Calculated properties

| Formula | Symmetry | System | Theory | Result |
|---|---|---|---|---|
| BaPb4S5 (barium lead sulfide) | #71 | - | PET-MAD-S 1.6 (machine-learned potential) | volume 28.1 Å³ per atom |
| ZrCrSb (zirconium chromium antimonide) | #62 | +0.8% uniaxial strain along [010] | DFT-PBEsol | largest spin moment on one atom 2.509 μB; energy relative to the unstrained cell 0.411 meV/atom; uniaxial stress, positive in tension 0.859 GPa |
| ZrS2 (zirconium disulfide) | #186 | -1% biaxial strain in the (0001) plane | MACE-MPA-0+D3(BJ) (machine-learned potential) | energy relative to the unstrained cell 2.479 meV/atom; mean in-plane stress, positive in tension -1.811 GPa |
| intermetallic Ta4Co3Ir3Al6 | #42 | Fmm2 order with 75% unlike pairs | DFT-r2SCAN | volume 14.6 Å³ per atom |